First-principles data

H_i point defect near the interface of a-Al2O3 on a-SiO2, 2.6 Å into the amorphous Al2O3 from interface 1, bonded to 1 O at charge +1, bonded to 2 Al at charge -1 by r²SCAN (remark: one site in one model; a metastable level in HSE06; includes a wider rearrangement of the stack; the H stays a proton, with its electrons on the stack's own atoms; its depth differs with its charge; the same calculation in HSE06 missed its lab check) → (0/-1) charge transition level above the a-Al2O3 VBM 1.36 eV